| Crystal | Method | Remark | Result |
|---|---|---|---|
| Na (110) on a ScGe2 (021) substrate | r2SCAN+rVV10 | - | ideal work of separation (W_sep) 1.32 J/m²; smallest cross-interface atomic separation 2.87 angstrom; Φ(Na) − Φ(ScGe2) -1.76 eV |
| Zr2Si (001) on a ZrC (100) substrate | r2SCAN+rVV10 | - | ideal work of separation (W_sep) 3.39 J/m²; smallest cross-interface atomic separation 2.30 angstrom; Φ(Zr2Si) − Φ(ZrC) -0.0706 eV |
| R-3m MoB2(01-12) on Cmcm TiSi2(021) | r2SCAN+rVV10 | - | ideal work of separation (W_sep) 2.93 J/m²; smallest cross-interface atomic separation 2.10 angstrom; Φ(MoB2) − Φ(TiSi2) -0.681 eV |
| R-3m Sb(0001) on Pm-3m NiAl(110) | r2SCAN+rVV10 | - | ideal work of separation (W_sep) 1.03 J/m²; smallest cross-interface atomic separation 2.46 angstrom; Φ(Sb) − Φ(NiAl) -0.627 eV |
| Hf2S (0001) on a Mo3B2 (201) substrate | r2SCAN+rVV10 | - | ideal work of separation (W_sep) 4.88 J/m²; smallest cross-interface atomic separation 2.33 angstrom; Φ(Hf2S) − Φ(Mo3B2) -0.244 eV |
| tetragonal ZrO2 (100) on a TiO2 (110) [P42/mnm] substrate | r2SCAN+rVV10 | - | ideal work of separation (W_sep) 1.36 J/m²; smallest cross-interface atomic separation 1.74 angstrom; dipole-induced potential shift at the interface -1.62 eV |
| Ru (0001) in contact with BaSO4 (100) (baryte structure) | r2SCAN+rVV10 | this method failed a lab check: a work of adhesion's change between two substrates | separation work 0.720 J/m²; W_adh (upper limit 2 × metal surface energy) 0.723 J/m²; equilibrium contact angle 141 deg |
| Mo2GaC (0001) on a Si2N2O (110) substrate | r2SCAN+rVV10 | this method failed a lab check: work of separation | ideal work of separation (W_sep) 2.60 J/m² |